Calculated properties

Q: What does BEEF-vdW give for a neutral Ga-on-Al antisite (GaAl) (site 3 of 3) in tetragonal Ba2Ga3Al4Ge in P-4m2, #115 (40-atom supercell, referenced to the pure elements) (remark: doubtful: it includes the strain energy of another functional's geometry)?
A: The defect formation enthalpy ΔHf is -0.16 eV.

Task: estimate the r2SCAN meta-GGA result for a neutral missing Fe atom (VFe) in trigonal Sr3ZrFe2O9 in P-3m1, #164 (45-atom supercell, referenced to the pure elements).
Answer: defect formation enthalpy ΔHf 7.15 eV

Task: estimate the DFT-LDA result for a neutral missing Se atom (VSe) (site 1 of 4) in triclinic Mg2Pb5Se7 in P-1, #2 (28-atom supercell, referenced to the pure elements) (remark: doubtful: it includes the strain energy of another functional's geometry).
Answer: defect formation enthalpy ΔHf 2.56 eV

Task: estimate the r²SCAN+D3(BJ) result for a neutral missing Te atom (VTe) (next to 3 Sb) in monoclinic ScSbSeTe2 in C2/m, #12 (30-atom supercell, referenced to the pure elements).
Answer: defect formation enthalpy ΔHf 1.53 eV

Q: What does mBEEF give for a neutral Mn-on-Li antisite (MnLi) in triclinic LiMnPO5 in P-1, #2 (32-atom supercell, referenced to the pure elements) (remark: doubtful: it includes the strain energy of another functional's geometry)?
A: The defect formation enthalpy ΔHf is 0.81 eV.

Task: estimate the WC result for a neutral missing Sc atom (VSc) (site 2 of 6) in triclinic MgSc3N in P1, #1 (30-atom supercell, referenced to the pure elements) (remark: doubtful: it includes the strain energy of another functional's geometry).
Answer: defect formation enthalpy ΔHf 3.41 eV

Q: What does SevenNet-l3i5 (machine-learned potential) give for a neutral missing Ga atom (VGa) (site 5 of 5) in triclinic SrAg3Ga9 in P-1, #2 (26-atom supercell, referenced to the pure elements)?
A: The defect formation enthalpy ΔHf is 0.01 eV.

Q: What does r²SCAN+D3(BJ)-ATM give for a neutral missing Se atom (VSe) (site 6 of 7) in rhombohedral CdZn6Se7 in R3m, #160 (42-atom supercell, referenced to the pure elements) (remark: doubtful: it includes the strain energy of another functional's geometry)?
A: The defect formation enthalpy ΔHf is 3.99 eV.

Q: What does r2SCAN meta-GGA give for a neutral Cu interstitial in ZnIn2GeO6 in R3 (40-atom cell, from the pure elements)?
A: The defect formation enthalpy ΔHf is 4.03 eV.

Task: estimate the PET-MAD-S 1.6 (machine-learned potential) result for a neutral missing Ca atom (VCa) (13-fold site) in monoclinic Ca6ZnAl in C2/m, #12 (32-atom supercell, referenced to the pure elements).
Answer: defect formation enthalpy ΔHf 1.66 eV

Task: estimate the HSE06 hybrid DFT result for a neutral missing In atom (VIn) (next to 3 Ca and 6 Mg) in trigonal CaMgIn in P31m, #157 (27-atom supercell, referenced to the pure elements) (remark: doubtful: it includes the strain energy of another functional's geometry).
Answer: defect formation enthalpy ΔHf 1.30 eV

Task: estimate the HSE06 hybrid DFT result for a neutral missing Ge atom (VGe) (site 2 of 2) in tetragonal ScGe2TaO8 in I-4, #82 (24-atom supercell, referenced to the pure elements).
Answer: defect formation enthalpy ΔHf 11.18 eV